r2SCAN run on SrEuAu2Zn4Ge2 (Amm2) finished: ΔH_mix relative to EuAuZn2Ge (I4mm) and SrAuZn2Ge (I4mm) = 0.102 meV/atom, Poisson's ratio νH in the Hill approximation = 0.292, longitudinal acoustic velocity (polycrystalline average) = 3.820 km/s, isotropic aggregate VS = 2.070 km/s, ΘD (elastic) = 252.8 K